Q: What does r²SCAN give for MoB (I41/amd) (remark: not checked against measurements)?
A: The open-sheet share of the Fermi surface area is 99 %.